First-principles data

Calculations on tetragonal Y<sub>4</sub>SbSe<sub>3</sub> [I4/mmm, no. 139] with r2SCAN+rVV10 (remark: metallic, and in good metals electrons carry most of the heat) yield a bulk over shear modulus of 1.96, a longitudinal sound speed of 4.78 km/s, a transverse sound speed of 2.63 km/s, a mean sound speed of 2.94 km/s, a Debye temperature of 298 K and a minimum lattice thermal conductivity of 0.65 W/(m K). Calculations on MoMnSi [P-62m] with r²SCAN (remark: metallic, and in good metals electrons carry most of the heat) yield a bulk over shear modulus of 1.65, a longitudinal sound speed of 6.75 km/s, a transverse sound speed of 3.91 km/s, a mean sound speed of 4.34 km/s, a Debye temperature of 542 K and a minimum lattice thermal conductivity of 1.4 W/(m K).